Simulation summary

N on O's site in amorphous In-Ga-Zn oxide (In:Ga:Zn = 1:4:1), at an O site originally bonded to Zn at 1.96 Å, Zn at 1.98 Å, Ga at 2.02 Å, In at 2.17 Å by DD-PBE0 (remark: a learned potential made the glass; not checked against measurements, and a related check on crystals missed; a single hole may be bound too weakly; one site in one model; includes a lasting rearrangement of the glass) => U_eff -0.75 eV
O_i in a-In-Ga-Zn-O (In:Ga:Zn = 4:1:1), at a site where it rests at charge 0 as a peroxide ion, with O bonded to In at 2.15 Å, In at 2.37 Å, and O bonded to In at 2.15 Å, In at 2.28 Å, In at 2.38 Å by HISS (remark: a learned potential made the glass; not checked against measurements, and a related check on crystals missed; a single hole may be bound too weakly; one site in one model) => U_eff -1.11 eV
interstitial H near the interface of pseudomorphic Si on Si0.75Ge0.25(001), 8.2 Å into the Si0.75Ge0.25 from interface 1, bonded to 2 Si at charge +1, bonded to 1 Si at charge -1 by HISS (remark: one site in one model; the same calculation in HSE06 missed its lab check) => U_eff (q = 0) -0.44 eV
oxygen interstitial in melt-quenched amorphous InGaZnO4 (270 K/ps), at a site where it rests at charge 0 as a peroxide ion, with O bonded to Zn at 1.94 Å, Zn at 1.98 Å, and O bonded to Zn at 1.93 Å, In at 2.15 Å by DD-PBE0 (remark: a learned potential made the glass; not checked against measurements, and a related check on crystals missed; a single hole may be bound too weakly; one site in one model) => U_eff -0.06 eV
interstitial C at the interfaces of SiO2 with both polar surfaces of 4H-SiC, 0.6 Å into the amorphous SiO2 from interface 2, the C face, (000-1), of 4H-SiC against SiO2, bonded to 1 C + 2 O at charge +2, bonded to 1 C + 1 H + 1 O + 1 Si at charge -2 by HSE06 (remark: one site in one model; includes a wider rearrangement of the stack; this method missed its lab check) => U_eff (q = +1) -0.98 eV, U_eff (q = 0) 3.62 eV
O-vacancy defect near the interface of an amorphous HfO2 film on amorphous Al2O3, 0.5 Å into the amorphous HfO2 from interface 2, at a site bonded to 1 Al + 3 Hf by TASK (remark: one site in one model; not converged with the cell's size; the same calculation in HSE06 missed its lab check) => U_eff (q = -1) -0.53 eV
self-trapped-hole peroxide center with net charge +2 in amorphous In-Ga mixed oxide ([In]:[Ga] = 1:1), on atoms within a few Å of an O site at the top of the valence band, originally bonded to Ga at 1.82 Å, Ga at 1.88 Å, In at 2.26 Å by DD-PBE0 (remark: a learned potential made the glass; not checked against measurements, and a related check on crystals missed; a single hole may be bound too weakly; one site in one model) => U_eff -0.53 eV
peroxide defect formed by hole self-trapping (charge state +2) in amorphous In-Ga-Zn-O (In:Ga:Zn = 10:1:1), on atoms within a few Å of an O site at the top of the valence band, originally bonded to Ga at 1.90 Å, Zn at 2.07 Å, In at 2.20 Å, In at 2.27 Å by HSE06 (relaxed in HSE06) (remark: a learned potential made the glass; not checked against measurements, and a related check on crystals missed; one site in one model) => U_eff -0.76 eV
H_i point defect near the interface of a-HfO2 on a-In3GaZn2O8, 3.0 Å into the amorphous In3GaZn2O8 from interface 1, bonded to 1 O at charge +1, bonded to 1 Hf + 1 Zn at charge -1 by TASK (remark: one site in one model; its depth differs with its charge; the same calculation in HSE06 missed its lab check) => U_eff (q = 0) -4.43 eV
self-trapped holes (a peroxide at charge +2) in amorphous In-Ga oxide (In:Ga = 3:1), on atoms within a few Å of an O site at the top of the valence band, originally bonded to Ga at 1.81 Å, In at 2.08 Å, In at 2.09 Å by r²SCAN (remark: a learned potential made the glass; not checked against measurements, and a related check on crystals missed; a single hole may be bound too weakly; one site in one model; the holes would rather be in the valence band) => U_eff -0.14 eV
O at an interstitial site in amorphous Ga-Zn oxide (Ga:Zn = 5:1 at. ratio), at a site where it rests at charge 0 as a peroxide ion, with O bonded to Ga at 1.93 Å, Ga at 1.95 Å, and O bonded to Ga at 2.02 Å, Ga at 2.04 Å by HSE06 (relaxed in HSE06) (remark: a learned potential made the glass; not checked against measurements, and a related check on crystals missed; one site in one model; includes a lasting rearrangement of the glass) => U_eff -0.57 eV
O2 as a molecular interstitial in an amorphous oxide with cation composition In:Zn = 5:1, at a site beside a void where it rests at charge 0 as a triplet O2 molecule, with O bonded to no metal, and O bonded to In at 2.46 Å by r²SCAN (remark: a learned potential made the glass; not checked against measurements, and a related check on crystals missed; one site in one model; in a larger cell the conduction band may take its electrons) => U_eff 0.42 eV
O at an interstitial site in amorphous Ga-Zn oxide (Ga:Zn = 2:1 at. ratio), at a site where it rests at charge 0 as a peroxide ion, with O bonded to Ga at 1.92 Å, Zn at 1.96 Å, and O bonded to Ga at 1.87 Å by HSE06 (relaxed in HSE06) (remark: a learned potential made the glass; not checked against measurements, and a related check on crystals missed; one site in one model; a lower form of another sort isn't counted) => U_eff -0.50 eV
H_i point defect near the interface of a-ZrO2 on a-Al2O3, 2.7 Å into the amorphous Al2O3 from interface 1, bonded to 1 O at charge +1, bonded to 1 Al at charge -1 by HISS (remark: one site in one model; the same calculation in HSE06 missed its lab check) => U_eff (q = 0) -3.62 eV
an interstitial O2 molecule in amorphous In-Ga oxide (In:Ga = 2:1), mean over sites beside voids by r²SCAN (remark: a learned potential made the glass; not checked against measurements, and a related check on crystals missed) => U_eff 0.22 eV
O_i in a-In-Ga-Zn-O (In:Ga:Zn = 1:1:2), at a site where it rests at charge 0 as a peroxide ion, with O bonded to Ga at 1.94 Å, Zn at 1.98 Å, Zn at 2.24 Å, and O bonded to Zn at 2.09 Å, Zn at 2.22 Å by HSE06 (remark: a learned potential made the glass; not checked against measurements, and a related check on crystals missed; a single hole may be bound too weakly; one site in one model) => U_eff -0.83 eV